compound	symmetry	case	theory	remark	result
monoclinic Au1 Co1 S2	#13	-	LDA	-	calculated electronic band gap 0.0 eV
orthorhombic Hg1 Mg1 S3 Zn1	#44	-	HSE	-	E_f -0.9 eV atom⁻¹
Ti3S	Cmcm	Cl substituting for S, 1 in 6	HSE	-	ΔE_sub 2.7 eV
HfCo2Ga	P63/mmc	neutral Ga vacancy, 32-atom cell, from the pure elements	PET-OMat-S (machine-learned potential)	-	energy of formation 3.0 eV
Nb2Fe3Co	R-3m	Ru substituting for Fe, 1 in 12	HISS	doubtful: the cell isn't fully relaxed	density of states within about 0.4 eV of the Fermi energy 0.488 states/eV per atom; spin polarization P close to the Fermi level 36.33 %; total magnetic moment per cell 40.94 μB; maximum site-projected spin moment 3.407 μB
trigonal C2 Nb1 Ta2 W1	#156	-	r²SCAN	-	unit-cell edge length a 3.102 angstrom; unit cell dimension c 9.724 angstrom; mass per unit volume 13.58 g/cm3; average nearest-neighbour interatomic distance 2.166 angstrom; closest atom–atom distance 2.135 angstrom
L12 NbRh3	-	-	TPSS	-	density of states within about 0.4 eV of the Fermi energy 0.613 states/eV per atom
orthorhombic In2 La1 Rh1	#63	(001) surface, film 7.9 angstroms in thickness	HISS	-	density of states within about 0.2 eV of the Fermi energy 0.507 states/eV per atom
tetragonal Al3 Co1 Ni3 Pt1	#99	neutral vacancy on the aluminum sublattice (site 1 of 3), 32-site supercell, all Δμ = 0 relative to the elemental phases	BEEF-vdW	doubtful: it includes the strain energy of another functional's geometry	energy of formation 2.0 eV
orthorhombic Al1 Ge4 La2 Ni3	#21	indium at the germanium position (site 1 of 3), site fraction 1/12	HSE	-	ΔE_sub 0.8 eV
tetragonal Fe1 O1 Pd1 Te1	#129	-	GGA-PBEsol	-	cell volume per atom 16 A^3/atom
cubic Mn1 Sb2	#205	(111) surface, film 7.5 angstroms in thickness	r²SCAN	-	density of states within about 0.4 eV of the Fermi energy 0.504 states/eV per atom; spin polarization P close to the Fermi level -1.47 %; maximum site-projected spin moment 4.018 μB
tetragonal Ir4 Ti4 Zr5	#87	(110) surface, film 7.5 angstroms in thickness	HSE	-	work function Φ 3.3 eV
monoclinic Li1 Mo1 O4 Rb1	#9	-	GW (G0W0 from r²SCAN)	-	calculated largest gap near EF 7.015 eV; calculated HOMO-LUMO energy gap ΔEHL 7.015 eV
tetragonal Mg1 N2 Sn1	#122	gallium at the tin position, site fraction 1/8	GGA-PBEsol	doubtful	total magnetic moment per cell 0.176 μB; maximum site-projected spin moment 0.023 μB
V5W4Ru	P4/mmm	(101) surface, 8.9 Å film	GGA-PBEsol	-	work function Φ 3.9 eV